hexagonal ordered TiSb0.5P0.5 in P6_3/mmc; DFT (PBEsol); ratio of the highest to the lowest resistivity by direction 1.34; phonon-limited resistivity at 300 K along the best direction 23.79 μΩ cm; resistivity at 300 K of a square wire 8 nm wide 57.3 μΩ cm; Drude lifetime of the electrons at 300 K 34.4 fs; plasma energy in PBEsol 2.23 eV; phonon-limited resistivity at 77 K by Ziman's formula 2.66 μΩ cm
orthorhombic tantalum monohydride in Cccm; DFT (PBEsol); ratio of the highest to the lowest resistivity by direction 1.31; phonon-limited resistivity at 300 K along the best direction 8.18 μΩ cm; resistivity at 300 K of a square wire 8 nm wide 20.8 μΩ cm